Calculated properties

Within HISS, a near-interface V_Si in the ZrO2/SiO2/Si(001) gate stack (1.7 Å into the Si from interface 1, the upper (001) face of Si against SiO2, at a site bonded to 4 Si, Fermi level at the VBM of Si, against Si) (remark: one site in one model; a nearby site is lower; a lower state of another sort isn't counted; the defect moves or rebonds away from this site; includes a wider rearrangement of the stack; not checked against measurements) is found to have a defect formation energy in charge state +1 of 3.22 eV.
Within RPBE, the (Ga_W + Vac_W) complex in W (in the lowest form on its migration path) (remark: the same calculation in PBEsol missed its lab check) is found to have a minimum principal component of the elastic dipole tensor (positive = expansive) of -14.0 eV, an intermediate principal elastic dipole component (sign convention: positive = expansive) of -10.1 eV and a highest principal component of the elastic dipole tensor, P_max (positive for expansion of the host) of -10.1 eV.
An O atom (neighbours Ga at 2.00 Å (which has 6 O), In at 2.14 Å (6 O), In at 2.19 Å (6 O), In at 2.25 Å (5 O)) in amorphous phase of In-Ga-Zn-O with 5:1:3 cation stoichiometry (defect-free, quenched sample 6, 1 eV broadening, energy scale calibrated to ZnO's measured peak) was studied in LAK with a full core hole on r2SCAN geometries (remark: such values missed their lab check; a learned potential made the glass), where its oxygen K-edge photoabsorption onset (defined by σ reaching 0.25 Mb) equals 531.84 eV, its absorption-weighted mean photon energy ⟨E⟩ at the O K edge from 528 to 548 eV equals 538.69 eV, its energy of the 1st of 3 peaks in the oxygen K-edge X-ray absorption spectrum equals 533.4 eV, its O K-edge XAS peak position (peak 2 of 3) equals 538.2 eV and its E_peak (O K-edge absorption, peak 3 of 3) equals 540.8 eV.
Within r2SCAN+rVV10, the ligand transfer F* + Al(CH3)3 → CH3* + AlF(CH3)2, which hands CH3 to a top Zr atom (originally bonded to 6 F) on (100) surface of β-ZrF4 (1.54 nm² cell) (remark: this method missed its lab check on barriers; a higher saddle may lie on the way; a lower path may exist; a more strongly bound state lies off this path) is found to have an overall barrier height with desorption, max(E_j − E_i) for state j after state i of 1.96 eV.
The Au_Hf defect in HfC (Fm-3m) (rich limits set by the pure elements or spontaneous vacancies, ignoring other compounds) was studied in optB86b-vdW on r2SCAN geometries (remark: not checked against measurements), where its heat of solution of bulk gold at the Hf-rich limit equals 6.45 eV and its heat of solution of bulk gold at the C-rich limit equals 5.04 eV.
Within DFT-PBEsol, randomly placed Cu atoms on Ta sites in Ta (Im-3m) (6.0 per 100 lattice sites) is found to have a smallest nearest-neighbour separation between copper atoms of 2.69 Å, a minimum interatomic distance r_min for Cu-Ta pairs of 2.70 Å and a smallest nearest-neighbour separation between tantalum atoms of 2.74 Å.
An O atom (neighbours Ga at 1.93 Å (which has 4 O), In at 2.08 Å (5 O), In at 2.23 Å (6 O); 1.95 Å from the defect) at an O vacancy (charge +2; the missing O was bonded to 3 In and 1 Zn; nearest metals In at 2.1 Å, In at 2.4 Å, In at 2.7 Å, Zn at 2.8 Å and Zn at 3.4 Å) in amorphous In-Ga-Zn oxide (In:Ga:Zn = 2:1:3) was studied in LAK with a full core hole on r2SCAN geometries (remark: such values missed their lab check; a learned potential made the glass; includes a lasting rearrangement of the glass), where its chemical shift of the O K absorption edge onset vs. the same atom with the defect absent equals -0.89 eV and its O K-edge XAS spectral centroid relative to that of the same atom in the absence of the defect equals -0.18 eV.
Within rev-vdW-DF2, Mo(N(CH3)2)2 adsorbed on Mo/Si-terminated tetragonal MoSi2(110) (remark: this method missed its lab check) is found to have a ΔE_form (ref. Mo(s), CH4(g), NH3(g), H2(g)) of 2.46 eV.
Within DFT-r2SCAN, the Os_Ta defect in Ta2AlC (P63/mmc) (remark: not checked against measurements) is found to have a dissolution energy of Os with elemental bulk Os and Ta as reference states of 2.15 eV.
Within HSE06 (partly with r2SCAN force constants) + T-matrix, the F_i defect in monoclinic Ga2O3 (charge -1) (remark: not checked against measurements; the defect's scattering is probably a little low; a charged defect's resonance can depend on the cell's size) is found to have a lowest resonant phonon-scattering frequency, sharp or broad, from the scattering phase shifts of 7.7 THz.
gaseous YCl2(NHtBu) (name: (tert-butylamido)dichloroyttrium) was studied in G0W0@ωB97X-D3(BJ)//ωB97X-D3(BJ) (remark: not checked against measurements), where its E_B of occupied level 19 (numbered from the HOMO, degenerate levels grouped) equals 27.2 eV and its E_B of occupied level 20 (numbered from the HOMO, degenerate levels grouped) equals 33.1 eV.
Within LAK on r2SCAN geometries, the nearest metal to an H on metal at an O vacancy holding two H (charge 0) in amorphous In-Ga-Zn oxide (In:Ga:Zn = 3:2:1) (remark: such values missed their lab check; a learned potential made the glass; some sites include a lasting rearrangement of the glass) is found to have a site-averaged magnitude of the ⁷¹Ga NMR quadrupolar coupling C_Q (9 such Ga sites) of 16.5 MHz, a smallest magnitude of the ⁷¹Ga quadrupole coupling constant C_Q over 9 sites where the metal is Ga of 4.7 MHz, a greatest absolute value of e²qQ/h (C_Q) for ⁷¹Ga among 9 such sites occupied by gallium of 38.0 MHz and a std. dev. (1σ) of abs(C_Q) for ⁷¹Ga over 9 sites where the atom is Ga of 10.7 MHz.
Within r2SCAN+rVV10, a Si atom (in Cl2Si; bonded to 2 Cl, and to 2 Si of the surface) of the adsorbed product of the step SiCl3* → SiCl2* + Cl* (earlier: Si2Cl6 dissociates at its bond to SiCl3; SiCl3 = trichlorosilyl) on bare Si(100), with buckled dimers (p(2×2)) (coverage 0.85 per nm²) (remark: the product may have lower forms) is found to have a shortest Si-Cl bond distance of 2.05 Å, a longest Si-Cl bond distance of 2.07 Å, a shortest bond length Si-Si (to the surface) of 2.40 Å, a longest bond length Si-Si (to the surface) of 2.44 Å and a height above the topmost non-hydrogen atom of the adsorbate-free surface of 1.3 Å.
the gas-phase adduct of Ti(CH3O)Cl3 with CH3OH preceding protonolysis to Ti(CH3O)2Cl2 and HCl (singlet) was studied in r2SCAN-D4//ωB97X-D3(BJ) (remark: not checked against measurements), where its relative enthalpy ΔH at 298 K (isolated reactants taken as zero) equals -53.0 kJ mol⁻¹.
InMe3 adsorbed on GaAs(100)-(2×2), ending in As-S pairs (coverage 0.78 per nm², intact) was studied in ωB97M-V//r2SCAN+rVV10 (remark: not checked against measurements; at best metastable, as a reacted form is lower in r2SCAN+rVV10), where its adsorption energy (negative if bound) equals -0.98 eV.
Within DFT-HSE06, interstitial C near the interface of Al2O3 on 4H-SiC(0001) (2.8 Å into the amorphous Al2O3 from interface 1, the Si face, (0001), of 4H-SiC against Al2O3, bonded to 1 Al + 2 O at charge +2, bonded to 2 Al + 1 H + 1 O at charge -2) (remark: one site in one model; its depth differs with its charge) is found to have a spin-only total magnetic moment of the supercell, charge state +2 of 0.00 Bohr magnetons, a shortest bond length of the C atom, to O, charge state +2 of 1.277 Å and an IAO-based partial atomic charge on C at total charge +2 of 0.30 e.